Calculated properties

Within PBEsol, Mn substituting for Ti in Ti6Ni16Ge7 (space group Fm-3m) (1 in 6) is found to have a substitution energy of 1.71 eV. Within PW91, the point defect V_{N}⁰ (next to 6 Sc) in Sc₂InN₃ (scandium indium nitride) (space group P-3m1, #164) (24 atoms per supercell, pure elements as reference) (remark: doubtful: it includes the strain energy of another functional's geometry) is found to have a formation energy of 4.16 eV.